rhombohedral Sr2NI (0001) on top of tetragonal CuInSe2 (101) by r2SCAN+rVV10 with HSE06 band edges => valence band lineup (Sr2NI measured from CuInSe2) -0.705 eV, conduction band lineup (Sr2NI measured from CuInSe2) 1.35 eV
trigonal ZrTe2 (0001) on a TiO2 (101) [P42/mnm] substrate by r2SCAN+rVV10 => closest atomic contact across the interface 3.02 Å, interface dipole -0.309 eV
La on InAs(110) by r2SCAN with HSE06 band edges (remark: this method failed a lab check: a barrier's change between two contacts on one III–V crystal; this method failed a lab check: a barrier's change between two nitrides or other such compounds on Si or Ge) => ΦBn -0.623 eV, ΦBp 0.873 eV
trigonal Te (10-10) on a tetragonal ZrO2 (001) substrate by r2SCAN+rVV10 => ideal work of separation 0.319 J/m², closest atomic contact across the interface 2.90 Å, interface dipole -0.391 eV
orthorhombic AuSn4 (010) on a tetragonal Ba2ZrO4 (001) substrate by r2SCAN+rVV10 (remark: this method failed a lab check: work of separation) => ideal work of separation 0.701 J/m²
cubic ScAs (100) on a cubic TiN (100) substrate by r2SCAN+rVV10 => ideal work of separation 0.925 J/m², closest atomic contact across the interface 2.41 Å, work function of ScAs minus that of TiN 1.54 eV
orthorhombic Nb3B4 (001) on a cubic Al (100) substrate by r2SCAN+rVV10 => ideal work of separation 3.43 J/m², closest atomic contact across the interface 2.65 Å, work function of Nb3B4 minus that of Al -0.0603 eV
P63/mmc C(0001) on Cmce P(010) by r2SCAN+rVV10 (remark: this method failed a lab check: work of separation) => ideal work of separation 0.345 J/m²
In0.1875Al0.125Ga0.6875As/Ga0.125Al0.875As heterostructure, strained to GaAs (001) by HSE06 with spin–orbit coupling => conduction band lineup (Ga0.125Al0.875As measured from In0.1875Al0.125Ga0.6875As) 0.221 eV, valence band lineup (In0.1875Al0.125Ga0.6875As measured from Ga0.125Al0.875As) 0.515 eV, calculated bandgap of In0.1875Al0.125Ga0.6875As 1.23 eV, calculated bandgap of Ga0.125Al0.875As 1.96 eV
hexagonal Ti3Se4 (10-10) on an orthorhombic ZrGeTe4 (010) substrate by r2SCAN+rVV10 (remark: this method failed a lab check: work of separation) => ideal work of separation 0.830 J/m²
4H SiC (10-10) on top of orthorhombic RuP2 (001) by r2SCAN+rVV10 with HSE06 band edges => valence band lineup (SiC measured from RuP2) -0.910 eV, conduction band lineup (SiC measured from RuP2) 1.19 eV
hexagonal La10Si8O3 (10-10) on a W (110) [Im-3m] substrate by r2SCAN+rVV10 => ideal work of separation 3.17 J/m², closest atomic contact across the interface 2.47 Å, work function of La10Si8O3 minus that of W -2.00 eV